First-principles data

VFeCoIr (space group Pmmm) by r²SCAN -> abs(C_Q) for Ir 216 MHz, Ir NQR frequency ν_NQR (highest line) 108 MHz
La3IrIn3Sn2 (space group P-62m) by r²SCAN -> abs(C_Q) for Ir 138 MHz, Ir NQR frequency ν_NQR (highest line) 69.0 MHz
La2IrZn3Ge4 (space group P-4m2) by r²SCAN -> abs(C_Q) for Ir 91.2 MHz, Ir NQR frequency ν_NQR (highest line) 45.6 MHz
SrHgCd (space group P-6m2) by r²SCAN -> abs(C_Q) for Hg 369 MHz, Hg NQR frequency ν_NQR (highest line) 184 MHz
RbHg2InS4 (space group I222) by r2SCAN+rVV10 -> abs(C_Q) for Hg 631 MHz, Hg NQR frequency ν_NQR (highest line) 316 MHz
Ti2Mn2Ir2AlSi (space group P-4m2) by r²SCAN -> abs(C_Q) for Ir 141 MHz, Ir NQR frequency ν_NQR (highest line) 71.2 MHz
Zr3NiIr2In2Al (space group Amm2) by r²SCAN -> abs(C_Q) for Ir 813 MHz, Ir NQR frequency ν_NQR (highest line) 415 MHz
La2Os2Ge2C (space group C2/m) by r²SCAN -> abs(C_Q) for Os 276 MHz, Os NQR frequency ν_NQR (highest line) 142 MHz
BaIrGe2 (space group Cmcm) by r²SCAN -> abs(C_Q) for Ir 129 MHz, Ir NQR frequency ν_NQR (highest line) 72.7 MHz
Ce2NHCl2 (space group Ibam) by r²SCAN -> abs(C_Q) for H 0.0023 MHz, H NQR frequency ν_NQR (highest line) 0.0018 MHz, electric field gradient V_zz at Cl -0.72 ×10²¹ V/m², chlorine electric field gradient (EFG) asymmetry parameter 0.93, abs(C_Q) for Cl 1.41 MHz, Cl NQR frequency ν_NQR (highest line) 0.801 MHz
VIrGe (space group P-6m2) by r²SCAN -> abs(C_Q) for Ir 179 MHz, Ir NQR frequency ν_NQR (highest line) 89.7 MHz
Sr2PtIrO6 (space group C2/m) by r²SCAN -> abs(C_Q) for Ir 416 MHz, Ir NQR frequency ν_NQR (highest line) 208 MHz
ScPdAgAu (space group I-4m2) by r²SCAN -> abs(C_Q) for Au 37.8 MHz, Au NQR frequency ν_NQR (highest line) 18.9 MHz
NaMg4Os2H13 (space group P63/mmc) by r²SCAN -> abs(C_Q) for Os 34.7 MHz, Os NQR frequency ν_NQR (highest line) 17.4 MHz
HfPdAu (space group Cmmm) by r²SCAN -> abs(C_Q) for Au 125 MHz, Au NQR frequency ν_NQR (highest line) 64.9 MHz
La2Ir2Al3 (space group C2/m) by r²SCAN -> abs(C_Q) for Ir 493 MHz, Ir NQR frequency ν_NQR (highest line) 253 MHz
La2IrPt3As4 (space group P-4m2) by r²SCAN -> abs(C_Q) for Ir 381 MHz, Ir NQR frequency ν_NQR (highest line) 191 MHz
Sc2HfCuAu2Zn3 (space group Amm2) by r²SCAN -> abs(C_Q) for Hf 881 MHz, Hf NQR frequency ν_NQR (highest line) 189 MHz
BaIr4B4 (space group P42/n) by r²SCAN -> abs(C_Q) for Ir 221 MHz, Ir NQR frequency ν_NQR (highest line) 112 MHz
C6H13HgNO2Se (space group P21) by r2SCAN+rVV10 -> abs(C_Q) for Hg 761 MHz, Hg NQR frequency ν_NQR (highest line) 381 MHz
CaIrSn3 (space group I4mm) by r²SCAN -> abs(C_Q) for Ir 3.52 MHz, Ir NQR frequency ν_NQR (highest line) 1.76 MHz
Pd4AuIn3 (space group P4/mmm) by r²SCAN -> abs(C_Q) for Au 54.3 MHz, Au NQR frequency ν_NQR (highest line) 27.1 MHz
NiIrTe6 (space group R-3) by r²SCAN -> abs(C_Q) for Ir 43.6 MHz, Ir NQR frequency ν_NQR (highest line) 21.8 MHz
LaOs2Al2B (space group P4/mmm) by r²SCAN -> abs(C_Q) for Os 428 MHz, Os NQR frequency ν_NQR (highest line) 231 MHz